DFT results

GeSe, two-dimensional structure, isotropic in-plane strain of +1.6% by HSE06@PBE → EA 3.27 eV